Computed values

GdRh5 in P6/mmm / r2SCAN / unscreened free-carrier plasma energy ħω_p: 5.43 eV / lowest unscreened intraband plasma energy over electric-field directions: 5.06 eV / lowest plasmon energy: 9.75 eV / plasmonic FOM (−Re ε/Im ε) at 633 nm: 0.58 / percentage of solar radiation absorbed by an opaque slab: 28 % / visible light transmission (VLT) through a 10 nm film: 18 %
Y4Ru3Pt in Pmmm, orthorhombic / r2SCAN / unscreened free-carrier plasma energy ħω_p: 5.60 eV / lowest unscreened intraband plasma energy over electric-field directions: 5.10 eV / lowest plasmon energy: 11.45 eV / plasmonic FOM (−Re ε/Im ε) at 633 nm: 0.33 / percentage of solar radiation absorbed by an opaque slab: 41 % / visible light transmission (VLT) through a 10 nm film: 37 %
NaAg3Cl6 in Cmmm, orthorhombic / r²SCAN+rVV10 / unscreened free-carrier plasma energy ħω_p: 1.27 eV / lowest unscreened intraband plasma energy over electric-field directions: 0.84 eV / lowest plasmon energy: 1.58 eV / photon-energy span of the clear window above the plasmon: 0.20 eV / percentage of solar radiation absorbed by an opaque slab: 73 % / visible light transmission (VLT) through a 10 nm film: 78 %
Mg2Au2Sn in P4/mbm, tetragonal / r2SCAN / unscreened free-carrier plasma energy ħω_p: 6.99 eV / lowest unscreened intraband plasma energy over electric-field directions: 6.82 eV / lowest plasmon energy: 11.12 eV / plasmonic FOM (−Re ε/Im ε) at 633 nm: 0.93 / percentage of solar radiation absorbed by an opaque slab: 19 % / visible light transmission (VLT) through a 10 nm film: 17 %
Mg3Al2 in Cmmm, orthorhombic / r2SCAN / unscreened free-carrier plasma energy ħω_p: 8.67 eV / lowest unscreened intraband plasma energy over electric-field directions: 8.41 eV / lowest plasmon energy: 12.76 eV / plasmonic FOM (−Re ε/Im ε) at 633 nm: 2.0 / percentage of solar radiation absorbed by an opaque slab: 12 % / visible light transmission (VLT) through a 10 nm film: 17 %
Ba2Ag3ZnBi4 in P-4m2, tetragonal / r²SCAN+rVV10 / unscreened free-carrier plasma energy ħω_p: 3.83 eV / lowest unscreened intraband plasma energy over electric-field directions: 0.57 eV / lowest plasmon energy: 10.79 eV / percentage of solar radiation absorbed by an opaque slab: 48 % / visible light transmission (VLT) through a 10 nm film: 24 % / width of the energy range where the principal components of Re ε differ in sign: 0.68 eV
MgPd4Cu in C2/m, monoclinic / r2SCAN / unscreened free-carrier plasma energy ħω_p: 5.84 eV / lowest unscreened intraband plasma energy over electric-field directions: 5.53 eV / plasmonic FOM (−Re ε/Im ε) at 633 nm: 0.45 / percentage of solar radiation absorbed by an opaque slab: 35 % / visible light transmission (VLT) through a 10 nm film: 29 % / width of the energy range where the principal components of Re ε differ in sign: 0.00 eV
SrRu4Bi12 in Im-3 / r²SCAN+rVV10 / unscreened free-carrier plasma energy ħω_p: 2.13 eV / lowest plasmon energy: 14.92 eV / percentage of solar radiation absorbed by an opaque slab: 44 % / visible light transmission (VLT) through a 10 nm film: 13 % / average interband ε₂ between 800 and 2500 nm: 20